DFT results

crystal & space group & case & theory & remark & result \\
\hline
rhombohedral CrF6Pb & R-3 & - & HSE06 & - & net magnetic moment μ 0.25 μ_B/atom \\
orthorhombic B2CrMn & Amm2 & at the lattice parameters of WCrB2 & HISS & - & density of states within about 0.2 eV of the Fermi energy 0.166 states/eV per atom; largest local spin magnetic moment μ_spin 3.758 μB \\
rhombohedral CaSe2Sn & R-3m & - & PBEsol & doubtful & static ε_r 34.2 \\
trigonal C4NbSiTa2 & P3m1 & - & LDA & - & density of states within about 0.2 eV of the Fermi energy 0.481 states/eV per atom \\
rhombohedral Bi2CaO4 & R-3m & - & rVV10 & - & hole effective mass (harmonic mean over directions) 1.383 m_0; c11 123.3 GPa; c12 101.9 GPa; c13 25.84 GPa; c33 53.86 GPa \\
TaNb2WO6 & R3 & - & r2SCAN & - & mean atomic volume 11.3 Å³ per atom \\
monoclinic Br2Cs4FH & P2/m & - & r2SCAN+D3(BJ) & doubtful: it includes the strain energy of another functional's geometry & E_f -1.86 eV/atom \\
GaAl2NP2 & P3m1 & +1% biaxial strain in the (0001) plane & HSE06 & doubtful: the cell may not be fully relaxed & computed VBM–CBM gap 0.90 eV \\
cubic CaO4Sr3 & Pm-3m & -1% [001] uniaxial strain & r2SCAN & - & mean atomic volume 16.4 Å³ per atom \\
Hf2ZrRh & P4/mmm & +1.6% uniaxial strain along [110] & r2SCAN & - & density of states within about 0.2 eV of the Fermi energy 0.875 states/eV per atom; average Fermi velocity 3.596 10⁵ m/s; E(ε) − E(0) 1.913 meV atom⁻¹; axial stress under uniaxial loading (tensile positive) 1.965 GPa \\
cubic AlAuMgPt & F-43m & - & PET-OMat-S (machine-learned potential) & - & mean atomic volume 16.1 Å³ per atom \\
Be2SnGeP4 & I-4 & -1.5% biaxial strain in the (001) plane, other dimensions held & r2SCAN & without LO-TO splitting & highest phonon wavenumber at q = 0 (without LO–TO splitting) 625 cm⁻¹ \\
GaAl3P3Sb & Cm & - & HISS & without LO-TO splitting & highest phonon wavenumber at q = 0 (without LO–TO splitting) 437 cm⁻¹ \\
orthorhombic InLaSnZn & Pmmm & - & PBEsol & without LO-TO splitting & highest phonon wavenumber at q = 0 (without LO–TO splitting) 162 cm⁻¹ \\
1T-SiTe2 & P-3m1 & -2% uniaxial strain along [11-20] & r2SCAN & - & density of states within about 0.2 eV of the Fermi energy 0.384 states/eV per atom; average Fermi velocity 5.329 10⁵ m/s \\
hexagonal Al3CoGe2Nb3 & P-62m & - & PBEsol & - & mean atomic volume 14.9 Å³ per atom \\